First-principles data

r²SCAN+rVV10 run on C16H13FO3S (P-1) finished: n-type DOS effective mass = 7.9 m₀, effective DOS Nc (T = 300 K) = 5.6e+20 per cm³, energy separation to the next conduction band = 0.06 eV, mh* = 16 m₀, density of states effective mass of holes = 9.0 m₀, valence band effective density of states Nv at 300 K = 6.8e+20 per cm³
r²SCAN+U run on triclinic LaBi₄Fe₅O₁₅ (P1) finished: n(Bi 6p) per atom summed over filled states = 1.3, Bi 6p-band center vs. VBM (occupied states) = -3.64 eV, n(Fe 3d) per atom summed over filled states = 5.7, Fe 3d-band center vs. VBM (occupied states) = -5.51 eV, n(O 2p) per atom summed over filled states = 5.1, O 2p-band center vs. VBM (occupied states) = -2.65 eV
DFT (r2SCAN) run on cubic Ba₂NpTiO₆ (Fm3̄m) finished: formation energy = -3.41 eV atom⁻¹
r²SCAN+rVV10 run on tetragonal C₄H₁₂AuN (P4/nmm) finished: electron effective mass = 1.20 m₀